Simulation summary

Calculations on O4 Ti1 V2 (No. 65) (temperature: 300) with Boltzmann equation in r2SCAN+U (remark: without scattering by spins) yield a mean lattice thermal conductivity in r2SCAN+U at 300 K of 12.47 W/(m K), a lattice thermal conductivity in its worst direction at 300 K by the Boltzmann equation in r2SCAN+U of 8.21 W/(m K) and a ratio of the best direction's lattice thermal conductivity to the worst's at 300 K by the Boltzmann equation in r2SCAN+U of 2.38.
Calculations on Ge3 Se14 Sm6 (No. 143) with r2SCAN+rVV10 (remark: 4f moments left out) yield a net magnetic moment of 0.00 μB/atom.
Calculations on MgSb2 (Immm) with G₀W₀@r2SCAN yield a lifetime of electrons at 2 eV by G0W0 of 9.9 fs, an inelastic mean free path of electrons at 2 eV by G0W0 of 8.5 nm, an inelastic mean free path of electrons at 5 eV by G0W0 of 2.5 nm, a lifetime of holes at 2 eV by G0W0 of 7.2 fs and an inelastic mean free path of holes at 2 eV by G0W0 of 5.3 nm.
With r2SCAN+rVV10, we obtain for La2 Ni2 Si1 (No. 71) a net magnetic moment of 0.00 μB/atom.
With vdW-DF-cx, we obtain for InSbTe4 (C2/m) a volume of 30.4 Å³/atom.
With hybrid DFT (HSE06), we obtain for chalcopyrite CuAlS2 a net magnetic moment of 0.00 μB/atom.
In the lab, CoO (Fm-3m) shows a formation enthalpy of -240.6 kJ/mol (298 K). Calculations on zincblende CoO with r2SCAN+U+rVV10 yield a formation energy of -1.19 eV/atom.
Calculations on B4 Co4 Ta1 Y1 (No. 123) with DFT (r2SCAN) yield a density of 8.64 g/cm³, an energy above competing phases of 40 meV/atom, a cohesive energy of 6.02 eV/atom and a states at Fermi level of 0.50 per eV per atom.
With DFT (r2SCAN), we obtain for Ni1 Sr2 (No. 12) (remark: the magnetic order is undecided) a largest atomic moment of 0.37 μB, a magnetisation of 0.03 T, a size of the spin polarisation at Fermi level of 8 % and a lead of parallel spins over the best other order of -1 meV per magnetic atom.
Calculations on Ca3GaN3 (P63/m) with r2SCAN, of the electrons alone, at long wavelengths yield a birefringence of 0.334 and a refractive index of 2.414.
With DFT (r2SCAN), we obtain for As2 Pt1 Th2 (No. 194) a ratio of the second-greatest to the greatest of the three principal plasma energies of 1, a share of sunlight that a flat surface absorbs of 52 %, a transmittance of daylight through a film 10 nm thick of 38 %, a plasmonic quality −ε1/ε2 at 633 nm of 0.00, a reflectance at 633 nm of 41 % and a contrast of the reflectance between polarisations at 633 nm of 3 points.
Calculations on Mg2OS (Pmmn) with r2SCAN with the gap of HSE06, with independent particles yield a highest principal long-wave refractive index of 2.06 and an energy of the single oscillator that stands for its dispersion of 8.3 eV.
With r2SCAN, harmonic, we obtain for Ag2 In4 Sc1 (No. 123) (element: Ag, at: R) a lowest optical phonon at Γ (negative if imaginary) by r2SCAN of 51 cm⁻¹, a highest phonon at Γ without the LO shift by r2SCAN of 210 cm⁻¹, a lowest phonon among the waves that double the cell (negative if imaginary) by r2SCAN of 33 cm⁻¹, a most imaginary phonon (negative, or 0 if there is none) by r2SCAN of 0 cm⁻¹, a top of the phonon spectrum by r2SCAN of 234 cm⁻¹ and a mean phonon frequency by r2SCAN of 109 cm⁻¹.
With hybrid DFT (HSE06), we obtain for Mg1 O3 Zr1 (No. 161) a lattice thermal conductivity in its best direction at 300 K by the Boltzmann equation in HSE06 of 11.12 W/(m K).
With DFT (r2SCAN), we obtain for Y4In2N (I4/mmm) a formation energy of -0.93 eV/atom.
With Meep, on r2SCAN, we obtain for ordered TbGe0.25Si0.75 (No. 25) (gap: HSE06, wavelength: 365, period: 100, width: 30, height: 225) a wire-grid extinction ratio at 365 nm of 51.2 dB and a wire-grid transmittance at 365 nm of 55 %.